Simulation summary

Formula; System; Method; Remark; Result
aqueous cleavage of the Hf-O bond of Hf(OH)3-OZr(OH)3 (a cluster model of doped or mixed HfO2) by acid hydrolysis with H3O⁺; 3 more waters included explicitly, 1 mol dm⁻³ etchant, proceeds by hydrolysis; r²SCAN-D4/SMD//B3LYP-D4; "this method missed its lab check; the metal has fewer neighbors than in many solids, so may react far more easily than its film; the metal may hold too few waters; ωB97M-V's barriers on metals are below measured ones; forms with a further bridge, which can be much lower, were left out"; "Gibbs energy barrier at 25 °C (largest rise from the reactants or any minimum reached first) 52.5 kJ/mol; log10 of the Eyring rate per bond in s⁻¹ (25 °C, 1 mol/L of etchant) 3.6"
aqueous oxidation of the Si-H bond of SiH(SiH3)2-H (a cluster model of silicon) by H2O2 with NH3; 3 further explicit waters, etchant at 1 mol/L, its parts already together, an alternative to the lowest path found, one-step oxidation; ωB97M-V/SMD//B3LYP-D4; this method missed its lab check; Gibbs energy barrier at 25 °C (largest rise from the reactants or any minimum reached first) 117.5 kJ/mol
the aqueous cleavage of the Si-O bond of Si(OH)3-OAs(OH)2 (a cluster model of arsenic-doped oxide) by water; 3 further explicit waters, in pure water, an alternative to the lowest path found, associative path; LC-ωPBE-D3(BJ)/SMD//B3LYP-D4; this method missed its lab check; Gibbs energy barrier at 25 °C (largest rise from the reactants or any minimum reached first) 77.8 kJ/mol
HF attack on SiF3-CH(SiH3)2 (a cluster representing SiC or SiCO) in water leading to Si–C cleavage; 3 additional explicit water molecules, 1 M etchant, associative pathway, not the lowest path found; DLPNO-CCSD(T)/CBS//B3LYP-D4 plus ωB97M-V/SMD solvation; this method missed its lab check; Gibbs energy barrier at 25 °C (largest rise from the reactants or any minimum reached first) 165.7 kJ/mol
oxidative attack of H2O2 on the Ga–P bond of the GaCl2(H2O)–PH2 cluster model of GaP in water; with 3 more explicit water molecules and 1 mol dm⁻³ etchant, oxidation in more than one step, not the most favourable route found; LC-ωPBE-D3(BJ)/SMD//B3LYP-D4; "this method missed its lab check; the metal has fewer neighbors than in many solids, so may react far more easily than its film; the metal may hold too few waters; ωB97M-V's barriers on metals are below measured ones"; Gibbs energy barrier at 25 °C (largest rise from the reactants or any minimum reached first) 128.0 kJ/mol
aqueous oxidation of the Si-Si bond of SiH2(OH)-SiH2PH2 (a cluster model of phosphorus-doped silicon) by H2O2; stepwise oxidative pathway, 1 M etchant, 3 added explicit waters; DLPNO-CCSD(T)/CBS//B3LYP-D4 plus ωB97M-V/SMD solvation; this method missed its lab check; "Gibbs energy barrier at 25 °C (largest rise from the reactants or any minimum reached first) 95.8 kJ/mol; log10 of the Eyring rate per bond in s⁻¹ (25 °C, 1 mol/L of etchant) -4.0"
the aqueous cleavage of the Si-O bond of Si(NH2)3-OSiH3 (a cluster model of silicon oxynitride) by water; 3 further explicit waters, in pure water, associative path; ωB97M-V/SMD//B3LYP-D4; "this method missed its lab check; probably overstates the barrier, as another protonated group would leave first"; "Gibbs energy barrier at 25 °C (largest rise from the reactants or any minimum reached first, even off the path) 74.7 kJ/mol; log10 of the Eyring rate per bond in s⁻¹ (25 °C, in pure water) -0.3"
the aqueous cleavage of the Si-O bond of SiF3-OSiH3 (a cluster model of SiO2) by F⁻; 3 further explicit waters, etchant at 1 mol/L, an alternative to the lowest path found, associative path; LC-ωPBE-D3(BJ)/SMD//B3LYP-D4; "this method missed its lab check; rough, as a constrained structure stands in for a saddle"; Gibbs energy barrier at 25 °C (largest rise from the reactants or any minimum reached first) 51.8 kJ/mol
H2O2 oxidation of the Ge–Ge linkage of Ge(OH)3-GeH3 (a molecular model of germanium) in water; stepwise oxidative pathway, 1 M etchant, 3 added explicit waters; r²SCAN-D4/SMD//B3LYP-D4; "this method missed its lab check; ωB97M-V's barriers for Ge and SiGe are far above those from measured etch rates"; "Gibbs energy barrier at 25 °C (largest rise from the reactants or any minimum reached first) 74.8 kJ/mol; log10 of the Eyring rate per bond in s⁻¹ (25 °C, 1 mol/L of etchant) -0.3"
Zr-N bond-breaking reaction in wet etching of an oxidized zirconium nitride surface (modeled as the cluster Zr(OH)3-NH2) by aqueous H3PO4; 3 further explicit waters, etchant at 1 mol/L, a second alternative to the lowest path found, a path on which the metal first binds the new group; PBE0-D3(BJ)/SMD//B3LYP-D4; "this method missed its lab check; rough, as a constrained structure stands in for a saddle; the metal has fewer neighbors than in many solids, so may react far more easily than its film; the metal may hold too few waters; ωB97M-V's barriers on metals are below measured ones"; Gibbs energy barrier at 25 °C (largest rise from the reactants or any minimum reached first) 61.6 kJ/mol
splitting of the silicon–hydrogen bond of Si(OSiH3)(SiH3)2–H (a cluster mimicking the native oxide film on silicon) by OH⁻ in water; plus 3 explicit H2O, etchant conc. 1 M, proceeding associatively; LC-ωPBE-D3(BJ)/SMD//B3LYP-D4; "this method missed its lab check; rough, as its top isn't a saddle"; "Gibbs energy barrier at 25 °C (largest rise from the reactants or any minimum reached first) 44.3 kJ/mol; log10 of the Eyring rate per bond in s⁻¹ (25 °C, 1 mol/L of etchant) 5.0"
the aqueous cleavage of the Si-N bond of Si(OH)3-NH2 (a cluster model of silicon nitride) by OH⁻; 1 further explicit water, etchant at 1 mol/L, associative path; LC-ωPBE-D3(BJ)/SMD//B3LYP-D4; "this method missed its lab check; with so few waters the separated reactants lie too high, so the etchant seems too reactive; ωB97M-V's Si-N barriers are far below those from measured etch rates"; "Gibbs energy barrier at 25 °C (largest rise from the reactants or any minimum reached first) 49.8 kJ/mol; log10 of the Eyring rate per bond in s⁻¹ (25 °C, 1 mol/L of etchant) 4.1"
OH⁻-mediated Ga–P bond scission in the GaP model cluster Ga(OH)2(H2O)-PH2 in water; 2 further explicit waters, etchant at 1 mol/L, an alternative to the lowest path found, hydrolysis; PBE0-D3(BJ)/SMD//B3LYP-D4; "this method missed its lab check; the metal has fewer neighbors than in many solids, so may react far more easily than its film; the metal may hold too few waters; ωB97M-V's barriers on metals are below measured ones"; Gibbs energy barrier at 25 °C (largest rise from the reactants or any minimum reached first) 104.0 kJ/mol
aqueous cleavage of the Sn-O bond of Sn(OH)3-OIn(OH)2(H2O) (a cluster model of an oxide of In, Ga, Zn or Sn, such as IGZO or ITO) by F⁻; with 3 extra explicit water molecules and 1 M etchant, route where the new group first attaches to the metal; r²SCAN-D4/SMD//B3LYP-D4; "this method missed its lab check; the metal has fewer neighbors than in many solids, so may react far more easily than its film; the metal may hold too few waters; ωB97M-V's barriers on metals are below measured ones; forms with a further bridge, which can be much lower, were left out"; "Gibbs energy barrier at 25 °C (largest rise from the reactants or any minimum reached first) 43.4 kJ/mol; log10 of the Eyring rate per bond in s⁻¹ (25 °C, 1 mol/L of etchant) 5.2"
Ge–Ge bond cleavage by water in the Ge cluster model Ge(GeH3)3-GeH3 in the aqueous phase; direct reaction in pure water with 3 more waters included explicitly, no intermediate adduct; r²SCAN-D4/SMD//B3LYP-D4; "this method missed its lab check; rough, as its top isn't a saddle; ωB97M-V's barriers for Ge and SiGe are far above those from measured etch rates"; "Gibbs energy barrier at 25 °C (largest rise from the reactants or any minimum reached first) 183.1 kJ/mol; log10 of the Eyring rate per bond in s⁻¹ (25 °C, in pure water) -19.3"
Si–O bond cleavage in Si(OH)3-OSi(OH)3 (SiO2 cluster model) by OH⁻ and N(CH3)4⁺ in aqueous solution; 3 more waters included explicitly, 1 mol dm⁻³ etchant with its components already associated, proceeds associatively; r²SCAN-D4/SMD//B3LYP-D4; this method missed its lab check; "Gibbs energy barrier at 25 °C (largest rise from the reactants or any minimum reached first) 53.5 kJ/mol; log10 of the Eyring rate per bond in s⁻¹ (25 °C, 1 mol/L of preassociated etchant) 3.4"
Si-Si scission by OH⁻(aq) (Si model cluster: SiH2(OH)-SiH2OH); plus 3 explicit H2O, etchant conc. 1 M, proceeding associatively; ωB97M-V/C-PCM//B3LYP-D4; this method missed its lab check; "Gibbs energy barrier at 25 °C (largest rise from the reactants or any minimum reached first) 40.6 kJ/mol; log10 of the Eyring rate per bond in s⁻¹ (25 °C, 1 mol/L of etchant) 5.7"
the aqueous cleavage of the Si-F bond of Si(OH)3-F by water (helped by NH4⁺); 3 further explicit waters, etchant at 1 mol/L, an alternative to the lowest path found, associative path; PBE0-D3(BJ)/SMD//B3LYP-D4; this method missed its lab check; Gibbs energy barrier at 25 °C (largest rise from the reactants or any minimum reached first) 82.2 kJ/mol
the aqueous cleavage of the Si-N bond of Si(NH2)2(OH)-N(SiH3)2 (a cluster model of silicon nitride) by HF; 3 further explicit waters, etchant at 1 mol/L, associative path; ωB97M-V/C-PCM//B3LYP-D4; "this method missed its lab check; probably overstates the barrier, as another protonated group would leave first; another path, with a much lower barrier, may be taken instead; ωB97M-V's Si-N barriers are far below those from measured etch rates"; "Gibbs energy barrier at 25 °C (largest rise from the reactants or any minimum reached first) 74.7 kJ/mol; log10 of the Eyring rate per bond in s⁻¹ (25 °C, 1 mol/L of etchant) -0.3"
aqueous cleavage of the Si-N bond of SiH3-NHSiH3 (a cluster model of hydrogen-rich nitride or polysilazane) by F⁻; plus 3 explicit H2O, etchant conc. 1 M, proceeding associatively; r²SCAN-D4/SMD//B3LYP-D4; "this method missed its lab check; rough, as its top isn't a saddle; ωB97M-V's Si-N barriers are far below those from measured etch rates"; "Gibbs energy barrier at 25 °C (largest rise from the reactants or any minimum reached first) 69.9 kJ/mol; log10 of the Eyring rate per bond in s⁻¹ (25 °C, 1 mol/L of etchant) 0.5"
Si–O bond cleavage in SiF3-OSi(OH)3 (SiO2 cluster model) by OH⁻ and N(CH3)4⁺ in aqueous solution; 3 additional explicit water molecules, 1 M preassociated etchant, alternative associative pathway, not the lowest path found; ωB97M-V/SMD//B3LYP-D4; this method missed its lab check; Gibbs energy barrier at 25 °C (largest rise from the reactants or any minimum reached first) 70.6 kJ/mol
aqueous cleavage of the Si-O bond of SiF-O at a corner of the cage Si4O6, whose other corners bear H (a cluster model of SiO2) by F⁻; plus 3 explicit H2O, etchant conc. 1 M, proceeding associatively; r²SCAN-D4/SMD//B3LYP-D4; "this method missed its lab check; rough, as its top isn't a saddle"; "Gibbs energy barrier at 25 °C (largest rise from the reactants or any minimum reached first) 40.1 kJ/mol; log10 of the Eyring rate per bond in s⁻¹ (25 °C, 1 mol/L of etchant) 5.8"
aqueous cleavage of the Si-N bond of Si(NH2)-NH at a corner of the cage Si4(NH)6, whose other corners bear H (a cluster model of silicon nitride) by acid hydrolysis with H3O⁺; plus 3 explicit H2O, etchant conc. 1 M, proceeding associatively; ωB97M-V/SMD//B3LYP-D4; "this method missed its lab check; ωB97M-V's Si-N barriers are far below those from measured etch rates"; "Gibbs energy barrier at 25 °C (largest rise from the reactants or any minimum reached first) 12.3 kJ/mol; log10 of the Eyring rate per bond in s⁻¹ (25 °C, 1 mol/L of etchant) 10.6"
rupture of the Si–N linkage of the Si(NH2)2-NH moiety in a ring-shaped silicon nitride model cluster, Si(NH2)2NH(SiH2NH)2, by the OH⁻ ion in water; 3 additional explicit water molecules, 1 M etchant, associative pathway, not the lowest path found; r²SCAN-D4/SMD//B3LYP-D4; "this method missed its lab check; ωB97M-V's Si-N barriers are far below those from measured etch rates"; Gibbs energy barrier at 25 °C (largest rise from the reactants or any minimum reached first) 57.9 kJ/mol